At the RPBE level, a substitutional nickel impurity in hcp Co (space group P6$_3$/mmc, No. 194) (remark: this method missed its lab check) shows an Ω$_{rel}$ of 0.0 Å³, a formation energy sensitivity to equibiaxial tensile strain in the (001) plane, ∂E$_{form}$/∂ε of -4 meV/% and a slope of defect formation energy vs. axial tensile strain, uniaxial stress in the [100] direction of -1 meV/%.
According to r2SCAN meta-GGA, a magnesium-for-zirconium substitution in monoclinic ZrO$_2$ (in its lowest form at each charge) (remark: not checked against measurements) has a relaxation volume of the defect with charge 0 of 0.7 Å³, a slope of the defect formation energy versus biaxial strain in the (001) plane (tensile positive) for charge state 0 of 36 meV/% and a ∂E$_{form}$/∂ε for [100] uniaxial loading with free lateral relaxation, tensile strain positive, charge 0 of -42 meV/%.
At the HSE06 hybrid DFT level, copper at an interstitial site in anatase TiO$_2$ (space group I4$_1$/amd, No. 141) (in the lowest form on its migration path) (remark: not checked against measurements) shows a relaxation volume ΔV$_{rel}$ of the +2 charge state, Fermi energy at the valence band edge of 7.6 Å³ and a relaxation volume at charge +2, Fermi level at the bottom of the conduction band of 7.2 Å³.
According to DD-r²SCAN, ruthenium at an interstitial site in GaAs (in its lowest form at each charge) has a relaxation volume of the defect with charge 0 of 9.6 Å³, a slope of the defect formation energy versus biaxial strain in the (001) plane (tensile positive) for charge state 0 of -51 meV/% and a ∂E$_{form}$/∂ε for [110] uniaxial loading with free lateral relaxation, tensile strain positive, charge 0 of -25 meV/%.
At the DD-r²SCAN level, a defect pair of hydrogen at an interstitial site and a carbon-for-oxygen substitution in low quartz (SiO$_2$) (in its lowest form at each charge) (remark: not checked against measurements) shows a relaxation volume ΔV$_{rel}$ of the -1 charge state, Fermi energy at the valence band edge of 14.1 Å³, a relaxation volume at charge -1, Fermi level at the bottom of the conduction band of -6.5 Å³, a linear strain dependence of the formation energy under in-plane biaxial tension on (001), defect charge -1, Fermi level pinned at the valence band edge of -73 meV/%, a rate of change of the formation energy with uniaxial-stress tensile strain along [100], q = -1, Fermi energy at the valence band edge, lowest value over orientations of -49 meV/% and a max. dE_f/dε over orientations (uniaxial stress ∥ [100], tensile ε > 0, q = -1, E$_F$ = E$_{VBM}$) of -22 meV/%.
According to r2SCAN meta-GGA, hydrogen displaced off-center from the silicon lattice site in ZrSi$_2$ (space group Cmcm, No. 63) (the 4c Si site whose nearest neighbor is Si at 2.60 Å) has a relaxation volume in a 216-site supercell of -0.8 Å³, a nearest defect atom–Zr distance of 2.03 Å, an off-centre displacement of the H defect atom from its site of 1.23 Å and a net atomic charge of the H defect atom from Bader analysis of -0.48 e.
According to DD-r²SCAN, oxygen at an interstitial site in GaN (in its lowest form at each charge) (remark: the same atoms are lower as another defect; not checked against measurements) has a relaxation volume ΔV$_{rel}$ of the +1 charge state, Fermi energy at the valence band edge of 12.0 Å³, a relaxation volume at charge +1, Fermi level at the bottom of the conduction band of 18.1 Å³, a linear strain dependence of the formation energy under in-plane biaxial tension on (001), defect charge +1, Fermi level pinned at the valence band edge of -280 meV/%, a rate of change of the formation energy with uniaxial-stress tensile strain along [100], q = +1, Fermi energy at the valence band edge, lowest value over orientations of -119 meV/% and a max. dE_f/dε over orientations (uniaxial stress ∥ [100], tensile ε > 0, q = +1, E$_F$ = E$_{VBM}$) of -44 meV/%.
According to DFT (PBEsol), platinum at an interstitial site in 4H-SiC (in the lowest form on its migration path) (remark: not checked against measurements) has a relaxation volume of the defect with charge 0 of 21.5 Å³.
According to r2SCAN meta-GGA, a defect pair of a substitutional arsenic impurity and a substitutional aluminum impurity in diamond (C) (in its lowest form at each charge) (remark: the pair may not be bound) has a relaxation volume of the defect with charge 0 of 20.5 Å³, a slope of the defect formation energy versus biaxial strain in the (001) plane (tensile positive) for charge state 0 of -1028 meV/%, a rate of change of the formation energy with uniaxial-stress tensile strain along [110], q = 0, lowest value over orientations of -569 meV/% and a dE_f/dε for uniaxial stress ∥ [110] (ε > 0 in tension, q = 0, max. over orientations) of -445 meV/%.
According to HSE06 hybrid DFT, bromine at an interstitial site in cubic In$_2$O$_3$ (in the lowest form on its migration path) (remark: a rival form or path lies close; not checked against measurements) has a relaxation volume ΔV$_{rel}$ of the +1 charge state, Fermi energy at the valence band edge of 24.6 Å³ and a relaxation volume at charge +1, Fermi level at the bottom of the conduction band of 30.5 Å³.
According to HSE06 hybrid DFT, a substitutional copper impurity in Si (in its lowest form at each charge) (remark: the spin is unsure) has a relaxation volume of the defect with charge 0 of -3.1 Å³, a lowest (most negative or least positive) strain derivative of the formation energy among defect orientations, (001) biaxial tension, q = 0 of -42 meV/%, a maximum dE_f/dε over defect orientations for biaxial tensile strain in the (001) plane, charge state 0 of 155 meV/%, a rate of change of the formation energy with uniaxial-stress tensile strain along [110], q = 0, lowest value over orientations of -20 meV/% and a dE_f/dε for uniaxial stress ∥ [110] (ε > 0 in tension, q = 0, max. over orientations) of 124 meV/%.
At the r2SCAN meta-GGA level, a chlorine-for-carbon substitution in rock-salt TaC (space group Fm$\bar{3}$m, No. 225) (remark: not checked against measurements) shows an Ω$_{rel}$ of 12.1 Å³, a formation energy sensitivity to equibiaxial tensile strain in the (001) plane, ∂E$_{form}$/∂ε of -416 meV/% and a slope of defect formation energy vs. axial tensile strain, uniaxial stress in the [100] direction of -176 meV/%.
At the r2SCAN meta-GGA level, a defect pair of a lithium-for-zinc substitution and a gallium antisite on the zinc site in InGaZnO$_4$ (space group P2/m, No. 10) (with its cations ordered, in its lowest form at each charge) (remark: not checked against measurements) shows a relaxation volume of the defect with charge 0 of -4.4 Å³, a slope of the defect formation energy versus biaxial strain in the (001) plane (tensile positive) for charge state 0 of 33 meV/% and a ∂E$_{form}$/∂ε for [100] uniaxial loading with free lateral relaxation, tensile strain positive, charge 0 of 13 meV/%.
At the DD-r²SCAN level, an arsenic-for-silicon substitution in beta-Si$_3$N$_4$ (in its lowest form at each charge) (remark: not checked against measurements) shows a relaxation volume ΔV$_{rel}$ of the +1 charge state, Fermi energy at the valence band edge of 2.3 Å³, a relaxation volume at charge +1, Fermi level at the bottom of the conduction band of 4.6 Å³, a linear strain dependence of the formation energy under in-plane biaxial tension on (001), defect charge +1, Fermi level pinned at the valence band edge of -74 meV/%, a rate of change of the formation energy with uniaxial-stress tensile strain along [100], q = +1, Fermi energy at the valence band edge, lowest value over orientations of -26 meV/% and a max. dE_f/dε over orientations (uniaxial stress ∥ [100], tensile ε > 0, q = +1, E$_F$ = E$_{VBM}$) of -16 meV/%.
At the r2SCAN meta-GGA level, oxygen displaced off-center from the silicon lattice site in Rh$_2$Si (space group Pnma, No. 62) shows a relaxation volume in a 192-site supercell of 0.2 Å³, a nearest defect atom–Rh distance of 2.07 Å, an off-centre displacement of the O defect atom from its site of 0.96 Å and a net atomic charge of the O defect atom from Bader analysis of -0.91 e.
According to DD-r²SCAN, a defect pair of hydrogen at an interstitial site and a zirconium-for-aluminum substitution in AlN (in its lowest form at each charge) (remark: the pair may not be bound; not checked against measurements) has a relaxation volume ΔV$_{rel}$ of the +2 charge state, Fermi energy at the valence band edge of 10.6 Å³, a relaxation volume at charge +2, Fermi level at the bottom of the conduction band of 24.7 Å³, a linear strain dependence of the formation energy under in-plane biaxial tension on (001), defect charge +2, Fermi level pinned at the valence band edge of -75 meV/%, a rate of change of the formation energy with uniaxial-stress tensile strain along [100], q = +2, Fermi energy at the valence band edge, lowest value over orientations of -29 meV/% and a max. dE_f/dε over orientations (uniaxial stress ∥ [100], tensile ε > 0, q = +2, E$_F$ = E$_{VBM}$) of -26 meV/%.
At the r2SCAN meta-GGA level, Ag on W's site in W (space group Im-3m) shows a relaxation volume in a 216-site supercell of 1.1 Å³, a nearest defect atom–W distance of 2.79 Å and a net atomic charge of the Ag defect atom from Bader analysis of -0.50 e.
At the DD-r²SCAN level, a zirconium-for-lanthanum substitution in hexagonal La$_2$O$_3$ (space group P$\bar{3}$m1, No. 164) (in its lowest form at each charge) (remark: not checked against measurements) shows a relaxation volume ΔV$_{rel}$ of the +1 charge state, Fermi energy at the valence band edge of -9.5 Å³, a relaxation volume at charge +1, Fermi level at the bottom of the conduction band of -9.0 Å³, a linear strain dependence of the formation energy under in-plane biaxial tension on (001), defect charge +1, Fermi level pinned at the valence band edge of 127 meV/%, a rate of change of the formation energy with uniaxial-stress tensile strain along [100], q = +1, Fermi energy at the valence band edge, lowest value over orientations of 4 meV/% and a max. dE_f/dε over orientations (uniaxial stress ∥ [100], tensile ε > 0, q = +1, E$_F$ = E$_{VBM}$) of 65 meV/%.
According to r2SCAN meta-GGA, fluorine at an interstitial site in HfN (space group Fm$\bar{3}$m, No. 225) (most stable site, F next to 4 Hf and 4 N) (remark: rough, from a coarse k-mesh) has an Ω$_{rel}$ of 11.0 Å³.
According to DFT (PBEsol), a copper-for-nickel substitution in B2 NiAl (space group Pm$\bar{3}$m, No. 221) (remark: not checked against measurements) has an Ω$_{rel}$ of 2.0 Å³, a formation energy sensitivity to equibiaxial tensile strain in the (001) plane, ∂E$_{form}$/∂ε of -15 meV/% and a slope of defect formation energy vs. axial tensile strain, uniaxial stress in the [100] direction of -5 meV/%.
According to r2SCAN meta-GGA, hydrogen at an interstitial site in c-BAs (in the lowest form on its migration path) (remark: not checked against measurements) has a relaxation volume ΔV$_{rel}$ of the +1 charge state, Fermi energy at the valence band edge of 8.3 Å³ and a relaxation volume at charge +1, Fermi level at the bottom of the conduction band of 7.2 Å³.
According to r2SCAN meta-GGA, Si vacancy in VSi2 (space group P6222) has a relaxation volume in a 162-site supercell of -2.0 Å³.
According to DFT (PBEsol), a vanadium-for-zirconium substitution in rock-salt ZrN (remark: not checked against measurements) has an Ω$_{rel}$ of -5.2 Å³, a solute local moment of 1.2 μ_B, a change in total magnetic moment due to the defect of 1.2 μ_B, a formation energy sensitivity to equibiaxial tensile strain in the (001) plane, ∂E$_{form}$/∂ε of 140 meV/% and a slope of defect formation energy vs. axial tensile strain, uniaxial stress in the [100] direction of 59 meV/%.
At the r2SCAN meta-GGA level, a boron-for-silicon substitution in C54-TiSi$_2$ (remark: not checked against measurements) shows an Ω$_{rel}$ of -5.7 Å³, a formation energy sensitivity to equibiaxial tensile strain in the (001) plane, ∂E$_{form}$/∂ε of 71 meV/% and a slope of defect formation energy vs. axial tensile strain, uniaxial stress in the [100] direction of 27 meV/%.